Computed values

Q: What does r2SCAN give for an O atom (bonded to 1 Ga and 3 Zn; 3.22 Å from the defect) at an O vacancy with one H 3.6 Å away (charge -1; as H on metal; the missing O was bonded to 2 In and 1 Ga; the metals nearest to the vacant site are Zn at 1.5 Å, In at 1.9 Å, Zn at 2.1 Å, Zn at 2.6 Å and Ga at 3.0 Å) in amorphous InGaZnO4 quenched at 270 K/ps (remark: such values missed their lab check; a learned potential made the glass; metals trap two of the electrons, and in HSE06 such forms are almost never as stable as charge +1; includes a lasting rearrangement of the glass)?
A: The quadrupole coupling C_Q of ¹⁷O is -2.32 MHz and the field-gradient asymmetry η is 0.31.

Q: What does r2SCAN give for an O atom (bonded to 2 In and 1 Ga; 3.41 Å from the defect) at an O vacancy with one H 2.3 Å away (charge -1; as H on metal; the missing O was bonded to 1 In and 2 Ga; the metals nearest to the vacant site are Ga at 1.7 Å, In at 1.7 Å, Ga at 2.2 Å, Zn at 3.2 Å and In at 3.2 Å) in amorphous In-Ga-Zn oxide (In:Ga:Zn = 2:1:1) (remark: such values missed their lab check; a learned potential made the glass; it may ionize in a larger cell; metals trap two of the electrons, and in HSE06 such forms are almost never as stable as charge +1; the sign means little, as η is near 1)?
A: The quadrupole coupling C_Q of ¹⁷O is 4.65 MHz and the field-gradient asymmetry η is 0.96.

Q: What does LAK on r2SCAN geometries give for an O atom (bonded to 3 In; 3.17 Å from the defect) at an O vacancy (charge 0; the missing O was bonded to 2 In and 2 Zn; nearest metals Zn at 1.4 Å, Zn at 1.5 Å, In at 2.4 Å, In at 2.6 Å and Zn at 3.6 Å) in amorphous 3:1:1 indium-gallium-zinc oxide (remark: such values missed their lab check; a learned potential made the glass)?
A: The quadrupole coupling C_Q of ¹⁷O is 4.64 MHz.

Task: estimate the LAK on r2SCAN geometries result for an O atom (bonded to 1 In and 2 Ga; 2.71 Å from the defect) at an O vacancy with one H 2.7 Å away (charge -1; as H on metal; the missing O was bonded to 1 In, 1 Ga and 1 Zn; the metals nearest to the vacant site are Zn at 1.8 Å, In at 1.8 Å, In at 2.8 Å, In at 2.9 Å and Ga at 3.1 Å) in amorphous In-Ga-Zn oxide (In:Ga:Zn = 4:2:3) (remark: such values missed their lab check; a learned potential made the glass; metals trap two of the electrons, and in HSE06 such forms are almost never as stable as charge +1).
Answer: quadrupole coupling C_Q of ¹⁷O -4.04 MHz

Q: What does r2SCAN give for an O atom (bonded to 3 Ga and 1 Zn at 1.90 to 2.33 Å) in amorphous Ga-Zn oxide (Ga:Zn = 1:1) (defect-free, quenched sample 8) (remark: such values missed their lab check; a learned potential made the glass)?
A: The quadrupole coupling C_Q of ¹⁷O is -2.93 MHz and the field-gradient asymmetry η is 0.65.

Task: estimate the r2SCAN result for an O atom (bonded to 3 Ga at 1.86 to 1.89 Å) in a-Ga2O3 (defect-free, quenched sample 7) (remark: such values missed their lab check; a learned potential made the glass).
Answer: quadrupole coupling C_Q of ¹⁷O 5.30 MHz and field-gradient asymmetry η 0.63

Q: What does HSE06 on r2SCAN geometries give for an O atom (bonded to 3 Ga; 3.02 Å from the defect) at an O vacancy (charge +2; the missing O was bonded to 3 Ga; nearest metals Ga at 1.8 Å, Ga at 2.0 Å, Ga at 2.4 Å, Ga at 3.2 Å and Ga at 3.2 Å) in amorphous gallium-zinc oxide (5:1 Ga:Zn) (remark: such values missed their lab check; a learned potential made the glass; the sign means little, as η is near 1)?
A: The quadrupole coupling C_Q of ¹⁷O is 4.87 MHz.

Task: estimate the r2SCAN result for an O atom (bonded to 1 In and 2 Ga at 1.84 to 2.08 Å) (the lower in coupling of 2 such) in amorphous 1:4:1 indium-gallium-zinc oxide (defect-free, quenched sample 6) (remark: such values missed their lab check; a learned potential made the glass).
Answer: quadrupole coupling C_Q of ¹⁷O 5.55 MHz and field-gradient asymmetry η 0.17

Task: estimate the HSE06 on r2SCAN geometries result for an O atom (bonded to 4 Zn at 1.94 to 2.03 Å) in amorphous indium-zinc oxide (1:5 In:Zn) (defect-free, quenched sample 4) (remark: such values missed their lab check; a learned potential made the glass).
Answer: quadrupole coupling C_Q of ¹⁷O -2.17 MHz

Q: What does LAK on r2SCAN geometries give for an O atom (bonded to 2 Ga and 1 Zn; 2.81 Å from the defect) at interstitial H (charge +1; as a hydroxyl; nearest metals Ga at 2.4 Å, Zn at 2.4 Å, Zn at 2.5 Å, Zn at 2.9 Å and Zn at 3.0 Å) in amorphous gallium-zinc oxide (1:2 Ga:Zn) (remark: such values missed their lab check; a learned potential made the glass; includes a lasting rearrangement of the glass)?
A: The quadrupole coupling C_Q of ¹⁷O is 3.58 MHz.

Q: What does HSE06 on r2SCAN geometries give for an O atom (bonded to 2 In and 1 Zn; 3.99 Å from the defect) at an O vacancy (charge 0; the missing O was bonded to 3 In; nearest metals In at 1.9 Å, In at 2.0 Å, In at 2.6 Å, Ga at 2.7 Å and Ga at 3.2 Å) in amorphous In-Ga-Zn oxide (In:Ga:Zn = 2:1:3) (remark: such values missed their lab check; a learned potential made the glass)?
A: The quadrupole coupling C_Q of ¹⁷O is 4.99 MHz.

Q: What does HSE06 on r2SCAN geometries give for an O atom (bonded to 1 In, 1 Ga and 1 Zn; 3.68 Å from the defect) at interstitial H (charge +1; as a hydroxyl; nearest metals Ga at 2.5 Å, In at 2.7 Å, In at 2.9 Å, Zn at 3.1 Å and Ga at 3.1 Å) in amorphous In-Ga-Zn oxide (In:Ga:Zn = 2:3:1) (remark: such values missed their lab check; a learned potential made the glass)?
A: The quadrupole coupling C_Q of ¹⁷O is 5.01 MHz.

Task: estimate the LAK on r2SCAN geometries result for an O atom (bonded to 4 In; 3.78 Å from the defect) at interstitial H (charge -1; as a hydroxyl; nearest metals In at 2.5 Å, In at 2.6 Å, In at 2.7 Å, In at 2.9 Å and In at 3.0 Å) in a-In2O3 (remark: such values missed their lab check; a learned potential made the glass; it may ionize in a larger cell; metals trap two of the electrons, and in HSE06 such forms are almost never as stable as charge +1).
Answer: quadrupole coupling C_Q of ¹⁷O 2.13 MHz

Q: What does LAK on r2SCAN geometries give for an O atom (bonded to 1 In, 1 Ga and 1 Zn; 3.62 Å from the defect) at an O vacancy with one H 3.1 Å away (charge -1; as H on metal; the missing O was bonded to 2 Ga and 1 Zn; the metals nearest to the vacant site are In at 1.8 Å, Zn at 2.1 Å, Ga at 2.7 Å, In at 3.0 Å and Ga at 3.1 Å) in amorphous In-Ga-Zn oxide (In:Ga:Zn = 1:1:2) (remark: such values missed their lab check; a learned potential made the glass; it may ionize in a larger cell; metals trap two of the electrons, and in HSE06 such forms are almost never as stable as charge +1)?
A: The quadrupole coupling C_Q of ¹⁷O is 4.37 MHz.

Task: estimate the HSE06 on r2SCAN geometries result for an O atom (bonded to 2 In and 2 Zn; 3.09 Å from the defect) at interstitial H (charge -1; as a hydroxyl; nearest metals In at 2.4 Å, In at 2.5 Å, Zn at 2.6 Å, In at 2.7 Å and In at 2.8 Å) in amorphous indium-zinc oxide (2:1 In:Zn) (remark: such values missed their lab check; a learned potential made the glass; it may ionize in a larger cell; metals trap two of the electrons, and in HSE06 such forms are almost never as stable as charge +1; includes a lasting rearrangement of the glass).
Answer: quadrupole coupling C_Q of ¹⁷O -3.44 MHz

Task: estimate the r2SCAN result for an O atom (bonded to 1 In and 2 Ga; 2.54 Å from the defect) at an O vacancy (charge +2; the missing O was bonded to 1 In, 2 Ga and 1 Zn; nearest metals In at 2.1 Å, Zn at 2.3 Å, Ga at 2.4 Å, Ga at 2.4 Å and In at 2.8 Å) in amorphous 1:3:2 indium-gallium-zinc oxide (remark: such values missed their lab check; a learned potential made the glass).
Answer: quadrupole coupling C_Q of ¹⁷O 4.10 MHz and field-gradient asymmetry η 0.11

Task: estimate the HSE06 on r2SCAN geometries result for an O atom (bonded to 2 In and 1 Ga; 2.85 Å from the defect) at an O vacancy holding two H (charge 0; as two H on metals; the missing O was bonded to 3 In and 1 Zn; nearest metals In at 2.2 Å, Zn at 2.2 Å, In at 2.3 Å, In at 2.5 Å and Ga at 3.2 Å) in amorphous In-Ga-Zn oxide (In:Ga:Zn = 4:1:1) (remark: such values missed their lab check; a learned potential made the glass).
Answer: quadrupole coupling C_Q of ¹⁷O 4.09 MHz

Q: What does r2SCAN give for an O atom (bonded to 3 Ga at 1.88 to 1.91 Å) in amorphous indium-gallium oxide (1:2 In:Ga) (defect-free, quenched sample 4) (remark: such values missed their lab check; a learned potential made the glass)?
A: The quadrupole coupling C_Q of ¹⁷O is 6.18 MHz and the field-gradient asymmetry η is 0.25.

Q: What does HSE06 on r2SCAN geometries give for an O atom (bonded to 2 In and 2 Zn at 2.00 to 2.18 Å) in amorphous indium-zinc oxide (1:2 In:Zn) (defect-free, quenched sample 6) (remark: such values missed their lab check; a learned potential made the glass)?
A: The quadrupole coupling C_Q of ¹⁷O is -3.49 MHz.

Q: What does LAK on r2SCAN geometries give for an O atom (bonded to 2 In and 2 Zn; 2.91 Å from the defect) at an O vacancy holding one H (charge +1; as H on metal; the missing O was bonded to 3 In and 1 Zn; nearest metals Zn at 1.8 Å, In at 2.2 Å, In at 2.3 Å, In at 2.8 Å and In at 2.9 Å) in amorphous indium-zinc oxide (1:1 In:Zn) (remark: such values missed their lab check; a learned potential made the glass; the sign means little, as η is near 1)?
A: The quadrupole coupling C_Q of ¹⁷O is 3.13 MHz.

Q: What does HSE06 on r2SCAN geometries give for an O atom (bonded to 2 In and 2 Zn; 3.42 Å from the defect) at an O vacancy with one H 2.5 Å away (charge -1; as H on metal; the missing O was bonded to 2 In and 2 Zn; the metals nearest to the vacant site are In at 1.6 Å, In at 1.9 Å, In at 2.5 Å, Zn at 2.5 Å and Zn at 2.8 Å) in amorphous 5:1:6 indium-gallium-zinc oxide (remark: such values missed their lab check; a learned potential made the glass; it may ionize in a larger cell; metals trap two of the electrons, and in HSE06 such forms are almost never as stable as charge +1; includes a lasting rearrangement of the glass)?
A: The quadrupole coupling C_Q of ¹⁷O is 3.96 MHz.

Q: What does HSE06 on r2SCAN geometries give for an O atom (bonded to 3 In and 1 Zn; 3.98 Å from the defect) at interstitial H (charge -1; as a hydroxyl; nearest metals Zn at 2.3 Å, Zn at 2.6 Å, In at 2.7 Å, In at 2.7 Å and In at 3.0 Å) in amorphous In-Zn oxide (In:Zn = 5:1) (remark: such values missed their lab check; a learned potential made the glass; it may ionize in a larger cell; metals trap two of the electrons, and in HSE06 such forms are almost never as stable as charge +1; includes a lasting rearrangement of the glass)?
A: The quadrupole coupling C_Q of ¹⁷O is 2.25 MHz.

Q: What does r2SCAN give for an O atom (bonded to 2 In and 1 Ga at 1.86 to 2.18 Å) in amorphous In-Ga-Zn oxide (In:Ga:Zn = 3:2:1) (defect-free, quenched sample 5) (remark: such values missed their lab check; a learned potential made the glass)?
A: The quadrupole coupling C_Q of ¹⁷O is 2.85 MHz and the field-gradient asymmetry η is 0.75.

Q: What does HSE06 on r2SCAN geometries give for an O atom (bonded to 1 In and 3 Zn at 1.97 to 2.24 Å) in amorphous indium-zinc oxide (1:3 In:Zn) (defect-free, quenched sample 6) (remark: such values missed their lab check; a learned potential made the glass)?
A: The quadrupole coupling C_Q of ¹⁷O is -2.37 MHz.

Q: What does r2SCAN give for an O atom (bonded to 2 Ga and 1 Zn at 1.84 to 2.10 Å) (the higher in coupling of 2 such) in amorphous Ga-Zn oxide (Ga:Zn = 2:1) (defect-free, quenched sample 6) (remark: such values missed their lab check; a learned potential made the glass)?
A: The quadrupole coupling C_Q of ¹⁷O is 4.40 MHz and the field-gradient asymmetry η is 0.60.

Task: estimate the r2SCAN result for an O atom (bonded to 3 In and 1 Ga; 3.44 Å from the defect) at interstitial H (charge -1; as H on metal; nearest metals Ga at 1.7 Å, In at 2.0 Å, Ga at 2.6 Å, In at 3.6 Å and Ga at 3.7 Å) in amorphous In-Ga oxide (In:Ga = 3:1) (remark: such values missed their lab check; a learned potential made the glass; usually not the lowest form at this charge).
Answer: quadrupole coupling C_Q of ¹⁷O 2.65 MHz and field-gradient asymmetry η 0.18

Q: What does HSE06 on r2SCAN geometries give for an O atom (bonded to 2 Ga and 1 Zn; 2.85 Å from the defect) at an O vacancy holding two H (charge +2; as one H on metal and a hydroxyl; the missing O was bonded to 1 In, 1 Ga and 1 Zn; nearest metals Zn at 1.9 Å, Ga at 2.1 Å, In at 2.9 Å, Ga at 3.3 Å and Ga at 3.3 Å) in amorphous 1:2:1 indium-gallium-zinc oxide (remark: such values missed their lab check; a learned potential made the glass)?
A: The quadrupole coupling C_Q of ¹⁷O is 4.94 MHz.

Q: What does r2SCAN give for an O atom (bonded to 2 In and 2 Ga at 1.92 to 2.39 Å) in amorphous indium-gallium oxide (1:1 In:Ga) (defect-free, quenched sample 8) (remark: such values missed their lab check; a learned potential made the glass)?
A: The quadrupole coupling C_Q of ¹⁷O is 2.82 MHz and the field-gradient asymmetry η is 0.69.

Q: What does r2SCAN give for an O atom (bonded to 3 In and 1 Zn; 2.92 Å from the defect) at an O vacancy (charge 0; the missing O was bonded to 2 In and 1 Zn; nearest metals In at 1.7 Å, In at 1.9 Å, Zn at 2.0 Å, Zn at 2.9 Å and Ga at 3.6 Å) in amorphous 2:1:2 indium-gallium-zinc oxide (remark: such values missed their lab check; a learned potential made the glass)?
A: The quadrupole coupling C_Q of ¹⁷O is -1.30 MHz and the field-gradient asymmetry η is 0.68.

Q: What does HSE06 on r2SCAN geometries give for an O atom (neighbours Ga at 1.85 Å (which has 4 O), Ga at 1.90 Å (5 O), In at 2.10 Å (6 O); 2.37 Å from the defect) at an O vacancy (charge +2; the missing O was bonded to 1 In and 2 Ga; nearest metals In at 2.3 Å, Ga at 2.5 Å, Ga at 2.9 Å, Ga at 3.1 Å and Ga at 3.3 Å) in amorphous indium-gallium oxide (1:5 In:Ga) (remark: such values missed their lab check; a learned potential made the glass; includes a lasting rearrangement of the glass)?
A: The quadrupole coupling C_Q of ¹⁷O is 5.55 MHz and the field-gradient asymmetry η is 0.79.

Q: What does HSE06 on r2SCAN geometries give for an O atom (bonded to 1 In, 1 Ga and 1 Zn; 3.22 Å from the defect) at interstitial H (charge -1; as H on metal; nearest metals Zn at 1.6 Å, Zn at 1.7 Å, Zn at 2.9 Å, Zn at 3.1 Å and Zn at 3.2 Å) in amorphous 1:3:6 indium-gallium-zinc oxide (remark: such values missed their lab check; a learned potential made the glass; usually not the lowest form at this charge; includes a lasting rearrangement of the glass)?
A: The quadrupole coupling C_Q of ¹⁷O is 6.37 MHz.